Crystal & System & Method & Remark & ΔG_rxn (300 °C, 1 bar) [kJ mol⁻¹] & ΔG_rxn (400 °C, 1 bar) [kJ mol⁻¹] \\
\hline
gas-phase abstraction Cu(iPr-amd) + CH3 → Cu(CH3CH(CH2)NC(CH3)NCH(CH3)CH3) + CH4 & iPr-amd: N,N'-diisopropylacetamidinate & ωB97M-V//ωB97X-D3(BJ) & this method missed its lab check on transition metals' reaction enthalpies & -32.7 & -31.1 \\
the gas-phase reaction HF + SiCl(OSiH3)3 → HCl + SiF(OSiH3)3 & second reactant: a molecular model of a chloride; surface modeled: silica & ωB97M-V//ωB97X-D3(BJ) & not checked against measurements & -50.2 & -50.2 \\